Calculated properties

formula & space group & case & functional & ΔE vs. the undeformed cell [meV atom⁻¹] & direction-averaged in-plane stress σ$_{ip}$ (positive for tension) [GPa] \\
\hline
monoclinic ordered Sc$_{3}$Al$_{0.5}$Ga$_{0.5}$Si$_{2}$ & C2/m, monoclinic & (001) plane strained biaxially by -1.6% & PET-OMAD-S (machine-learned potential) & 7.253 & -4.090 \\